Computed values

Within DFT (r2SCAN), intermetallic Y$_{4}$In$_{3}$GaAl$_{8}$ in I4/mmm is found to have a near-Fermi-level density of states (DOS, window half-width ≈ 0.4 eV) of 0.330 states/eV per atom and an alloy formation enthalpy from the P4/mmm parent compounds YGaAl$_{2}$ and YInAl$_{2}$ of 3.683 meV/atom.

Within DFT-PBEsol, MnO$_{8}$Rh$_{2}$Te in P2/m is found to have a near-Fermi-level density of states (DOS, window half-width ≈ 0.4 eV) of 0.411 states/eV per atom, a spin polarisation of the electronic states near the Fermi level of 10.15 % and a highest spin magnetic moment among all atomic sites of 2.087 Bohr magnetons.

Sn substituting for Ti in L12 TiAl3 in Pm-3m (1 in 8) was studied in DFT (r2SCAN), where its near-Fermi-level density of states (DOS, window half-width ≈ 0.4 eV) equals 0.519 states/eV per atom.

tantalum niobium molybdenum phosphide (TaNbMoP$_{3}$) in Amm2 was studied in r2SCAN+rVV10, where its near-Fermi-level density of states (DOS, window half-width ≈ 0.4 eV) equals 0.286 states/eV per atom.

A neutral La vacancy defect in intermetallic LaAg$_{3}$In$_{2}$ in P6$_{3}$/mmc (36-atom host supercell) was studied in r2SCAN+rVV10 (remark: doubtful), where its near-Fermi-level density of states (DOS, window half-width ≈ 0.4 eV) equals 0.429 states/eV per atom.

Within vdW-DF3-opt1, a Cl atom occupying a N lattice site (next to 2 Hf and 4 Sc) in scandium hafnium nitride (Sc$_{5}$Hf$_{3}$N$_{8}$) in R-3m (1/16 substitution) is found to have a near-Fermi-level density of states (DOS, window half-width ≈ 0.4 eV) of 0.245 states/eV per atom.

Within hybrid DFT (HSE06), intermetallic Co$_{2}$Pd$_{7}$Ni$_{5}$ in P3m1 (remark: doubtful: the cell isn't fully relaxed) is found to have a near-Fermi-level density of states (DOS, window half-width ≈ 0.4 eV) of 0.532 states/eV per atom, a spin polarisation of the electronic states near the Fermi level of -52.48 % and a highest spin magnetic moment among all atomic sites of 2.148 Bohr magnetons.

A Si atom occupying a C lattice site in CHfNTa in P3m1 (1/9 substitution) was studied in r2SCAN+rVV10, where its near-Fermi-level density of states (DOS, window half-width ≈ 0.4 eV) equals 0.205 states/eV per atom.

Within hybrid DFT (HSE06), a neutral Mg-on-Zr antisite in MgZr3N in Pm-3m (35-atom cell) is found to have a near-Fermi-level density of states (DOS, window half-width ≈ 0.4 eV) of 0.411 states/eV per atom.

Within DFT-PBEsol, intermetallic BaAu$_{2}$Ga$_{2}$ in P4/nmm is found to have a near-Fermi-level density of states (DOS, window half-width ≈ 0.4 eV) of 0.545 states/eV per atom.

A neutral Y vacancy in Mg5LaY2 in I4/mmm (40-atom cell) was studied in rMS-RPBEl (remark: doubtful: the average over energy may be far from the value at the Fermi level itself, and can even change the other way), where its near-Fermi-level density of states (DOS, window half-width ≈ 0.4 eV) equals 0.757 states/eV per atom.

B substituting for N (site 3 of 3) in Sc4HfN5 in Immm (10% B) was studied in DFT-PBEsol, where its near-Fermi-level density of states (DOS, window half-width ≈ 0.4 eV) equals 0.220 states/eV per atom.

A neutral Se-on-Sn antisite defect in silver tin selenide (Ag$_{3}$SnSe$_{3}$) in R-3 (28-atom host supercell) was studied in DFT (r2SCAN), where its near-Fermi-level density of states (DOS, window half-width ≈ 0.4 eV) equals 0.246 states/eV per atom.

Within hybrid DFT (HSE06), intermetallic MgLaZnIn$_{2}$ in I-4m2 is found to have a near-Fermi-level density of states (DOS, window half-width ≈ 0.4 eV) of 0.276 states/eV per atom.

Within MS1, intermetallic BaAu$_{2}$GaAl in Cmme is found to have a near-Fermi-level density of states (DOS, window half-width ≈ 0.4 eV) of 0.521 states/eV per atom.

Cu5Si2S7 in P1 was studied in DFT (r2SCAN), where its near-Fermi-level density of states (DOS, window half-width ≈ 0.4 eV) equals 0.432 states/eV per atom.

intermetallic IrCu$_{2}$Al$_{3}$ in P4/mmm was studied in DFT-PBEsol, where its near-Fermi-level density of states (DOS, window half-width ≈ 0.4 eV) equals 0.320 states/eV per atom.

Within DFT (LDA), Zr substituting for Sn in NiAs-type IrSn in P63/mmc (12.5% Zr) is found to have a near-Fermi-level density of states (DOS, window half-width ≈ 0.4 eV) of 0.484 states/eV per atom.

Within MVS, magnesium gold antimonide (MgAuSb) in I-4m2 (-2% biaxial strain in the (001) plane) is found to have a near-Fermi-level density of states (DOS, window half-width ≈ 0.4 eV) of 0.094 states/eV per atom.

Within DFT (r2SCAN), a neutral Pt-on-Ru antisite in Ru2CoPtAl4 in Cmmm (32-atom cell) is found to have a near-Fermi-level density of states (DOS, window half-width ≈ 0.4 eV) of 0.267 states/eV per atom, a spin polarisation of the electronic states near the Fermi level of 4.48 %, a total spin magnetic moment of the cell of 2.312 Bohr magnetons and a highest spin magnetic moment among all atomic sites of 1.053 Bohr magnetons.

Within r2SCAN+SOC, a Ti atom occupying a Nb lattice site (site 1 of 4) in intermetallic Nb$_{6}$WIr in Amm2 (1/24 substitution) is found to have a near-Fermi-level density of states (DOS, window half-width ≈ 0.4 eV) of 0.722 states/eV per atom.

Ba2In5Ga3 in C222 was studied in hybrid DFT (HSE06), where its near-Fermi-level density of states (DOS, window half-width ≈ 0.4 eV) equals 0.239 states/eV per atom.

A neutral C vacancy (site 2 of 3) in NbTi5C6 in P-3m1 (48-atom cell) was studied in SG4, where its near-Fermi-level density of states (DOS, window half-width ≈ 0.4 eV) equals 0.250 states/eV per atom.

An Al atom occupying a vanadium lattice site in 1T-S$_{2}$V in P-3m1 (1/9 substitution) was studied in DFT (LDA), where its near-Fermi-level density of states (DOS, window half-width ≈ 0.4 eV) equals 0.639 states/eV per atom, its spin polarisation of the electronic states near the Fermi level equals 9.69 %, its total spin magnetic moment of the cell equals 3.25 Bohr magnetons and its highest spin magnetic moment among all atomic sites equals 0.482 Bohr magnetons.